Compound & Symmetry & Functional & Field gradient Vzz (Ba) [×10²¹ V/m²] & Field gradient's asymmetry (Ba) & Quadrupole coupling size (Ba) [MHz] & Highest NQR line (Ba) [MHz] \\
\hline
BaAg$_5$Se$_4$ & Immm & r²SCAN+rVV10 & -3.47 & 0.59 & 19.8 & 10.5 \\